DFT results

## AgGa$_2$Nb (#123)
DFT (r2SCAN) results
formation energy from the elements: -0.18 eV per atom

## F$_9$HgK$_3$Zn$_2$ (#164)
DFT (r2SCAN) results
formation energy from the elements: -2.60 eV per atom

## Pd$_{13}$Tl$_9$ (#164)
DFT (r2SCAN) results
optical absorption per unit volume of a small spherical particle in water between 400 and 700 nm: 22 μm²/μm³
optical absorption per unit volume of a small spherical particle in water between 700 and 1350 nm: 4.6 μm²/μm³

## Ba$_3$CdS$_9$U$_2$ (#164)
r2SCAN+rVV10 results
centroid of the occupied U 5f PDOS (E$_{VBM}$ = 0): -1.03 eV
sulfur 3p occupation number per atom: 4.8
centroid of the occupied S 3p PDOS (E$_{VBM}$ = 0): -2.14 eV

## CsFeO4 (Pnma)
r2SCAN+U results
absolute difference between majority- and minority-spin VBM energies: 0.72 eV
absolute difference between majority- and minority-spin CBM energies: 0.75 eV

## Cd$_4$S$_6$Si (#9)
DFT (r2SCAN) results
EFG tensor eigenvalue V$_{zz}$ for Si: 0.75 ×10²¹ V/m²
Si-site field-gradient asymmetry parameter: 1

## luzonite Ga$_{0.75}$Al$_{0.25}$As (#215)
hybrid DFT (HSE06) results
calculated minimum direct band gap: 1.66 eV
calculated band gap including spin-orbit coupling: 1.55 eV
calculated minimum direct band gap with spin-orbit coupling: 1.55 eV
experiment: Ga0.75Al0.25As (alloy, F-43m): band gap = 1.81 eV (film, 300 K, direct, reflectivity)

## GeI$_4$Mg (#12)
r2SCAN + spin-orbit coupling results
VB spin splitting: 0.00 meV
k-linear spin-splitting coefficient of the valence band: 0.00 eV Å
spin splitting of the conduction band: 0.00 meV
conduction band spin splitting parameter α$_c$: 0.00 eV Å

## Zr2TiIr9 (P4/mmm)
DFT (r2SCAN) results
zirconium 4d occupation number per atom: 3.1
centre of gravity of the occupied Zr 4d states with respect to the Fermi energy: -3.26 eV
titanium 3d occupation number per atom: 2.8
centre of gravity of the occupied Ti 3d states with respect to the Fermi energy: -2.56 eV
iridium 5d occupation number per atom: 7.9
centre of gravity of the occupied Ir 5d states with respect to the Fermi energy: -3.11 eV

## I$_6$PbTl$_4$ (#55)
r2SCAN+rVV10 shifted to the HSE06 gap results
n(0): 2.53
high-frequency dielectric constant: 6.39
refractive index at a wavelength of 589 nm: 2.75
long-wavelength birefringence: 0.023
birefringence at a wavelength of 589 nm: 0.033
V$_d$: 8.4

## Gd2YMg3Pd2Au (Amm2)
DFT (r2SCAN) results
magnitude of m$_s$(Gd) with SOC: 7.17 μB

## La$_2$Ni$_3$P$_4$Rh (#115)
DFT (r2SCAN) results
La 5d PDOS at E$_F$ (states/eV/La atom): 0.23
La 4f PDOS at E$_F$ (states/eV/La atom): 0.061
Ni 3d PDOS at E$_F$ (states/eV/Ni atom): 0.39
Rh 4d PDOS at E$_F$ (states/eV/Rh atom): 0.56
P 3p PDOS at E$_F$ (states/eV/P atom): 0.19